PtCoGeSi (P21/m, #11); MACE-MPA-0 (machine-learned potential); isotropic shear modulus μ (Hill approximation) 71.65 GPa; VRH Young's modulus 188.5 GPa